Crystal & Symmetry & System & Functional & Remark & Work function [eV] & measured \\
\hline
TiSb2 & - & (101) film, about 11 Å thick & DFT-PBEsol & - & 4.26 & - \\
WTiO4 & I-4m2 & (100) surface, 5.8 Å film & DFT-PBE & - & 4.17 & - \\
InTe (indium(II) telluride) & - & slab model of the (001) surface, t ≈ 9 Å, outermost In atoms replaced with Zn & DFT-PBE & - & 4.39 & - \\
WCo3 & Pm-3m & (111) surface, 6.2 Å film & DFT-PBE & - & 5.13 & - \\
Ir$_{2}$P (diiridium phosphide) & - & slab model of the (111) surface, t ≈ 10 Å, outermost Ir atoms replaced with Rh & DFT-PBE & - & 4.51 & - \\
YMnAl(100) surface & No. 129 & 4.2 Å thick film & DFT-PBEsol & doubtful & 3.57 & - \\
TiMo$_{3}$C$_{2}$N$_{2}$(11$\bar{2}$0) surface & No. 164 & 5.7 Å thick film & DFT-r2SCAN & - & 3.87 & - \\
TiPt & - & slab model of the (100) surface, t ≈ 9 Å, outermost Pt atoms replaced with Au & DFT-r2SCAN & - & 4.60 & - \\
AuCu$_{3}$Sn$_{4}$(10$\bar{1}$0) surface & No. 164 & 10.8 Å thick film & DFT-r2SCAN & - & 4.47 & - \\
B2 WMo(110) surface & No. 221 & 4.4 Å thick film & DFT-r2SCAN & - & 4.57 & - \\
δ-tungsten mononitride(11$\bar{2}$0) surface & - & 8.5 Å thick film & DFT-PBEsol & - & 4.55 & WN (phase not stated): work function 5 eV \\
Nb$_{2}$Mo$_{3}$(100) surface & No. 12 & 19.4 Å thick film & DFT-r2SCAN & - & 4.01 & - \\
Ga2TeSe & - & neutral Ga vacancy (next to 1 Ga and 3 Se) in a sheet, 36-atom cell & DFT-PBEsol & doubtful & 5.35 & - \\
Y$_{2}$BNBr$_{2}$ & - & N-site C (CN) in a sheet, 1 in every 4 substituted & PW91 & doubtful & 4.64 & - \\
FeB-type zirconium monogermanide(100) surface & - & 14.2 Å thick film & AM05 & - & 2.73 & - \\
AgCuSn(001) surface & No. 139 & 12.8 Å thick film & DFT-PBEsol & - & 4.28 & - \\
Pt$_{2}$Si$_{3}$(0001) surface & No. 194 & 12.1 Å thick film & DFT-PBE & - & 4.38 & - \\
PtCu$_{3}$(111) surface & No. 221 & 10.8 Å thick film & DFT-PBE & - & 5.01 & - \\
TiVSi$_{4}$(010) surface & No. 11 & 3.6 Å thick film & DFT-r2SCAN & - & 4.50 & - \\
Cd & I4/mmm & (100) surface, 13.4 Å film & DFT-r2SCAN & - & 3.91 & Cd (P63/mmc): work function 4.12 eV \\
D022-TiGa$_{3}$(100) surface & - & 5.7 Å thick film & DFT-PBEsol & - & 4.41 & - \\
Co (cobalt metal) & - & slab model of the (0001) surface, t ≈ 12 Å, outermost Co atoms replaced with Ir & DFT-PBE & - & 5.10 & - \\
VRh$_{2}$Sn(100) surface & No. 139 & 6.0 Å thick film & DFT-PBEsol & - & 4.46 & - \\
rock-salt scandium(III) nitride(001) surface & No. 225 & 9.0 Å thick film & WC & - & 3.52 & - \\
ZrWC$_{2}$(11$\bar{2}$0) surface & No. 187 & 7.6 Å thick film & DFT-r2SCAN & - & 3.45 & - \\
LaNi$_{2}$Si(11$\bar{2}$0) surface & No. 166 & 8.0 Å thick film & DFT-PBEsol & - & 3.79 & - \\
HfTiSi$_{2}$(010) surface & No. 31 & 19.9 Å thick film & DFT-PBE & - & 2.87 & - \\
TaSi$_{2}$ (tantalum disilicide) & No. 139 & (100) surface, 9.8 Å thick film & DFT-PBE & - & 4.61 & TaSi2 (P6222): work function 4.71 eV (298 K) \\
CSi$_{7}$(11$\bar{2}$0) surface & No. 160 & 7.3 Å thick film & DFT (LDA) & - & 5.01 & - \\
Ba$_{2}$N (dibarium nitride) & No. 166 & (11$\bar{2}$0) surface, 5.9 Å thick film & DFT (LDA) & - & 0.76 & - \\
Ni$_{2}$TlS$_{2}$(101) surface & No. 139 & 3.6 Å thick film & DFT (LDA) & - & 4.72 & - \\
W$_{2}$MoSi$_{6}$(001) surface & No. 12 & 17.9 Å thick film & DFT-r2SCAN & - & 3.97 & - \\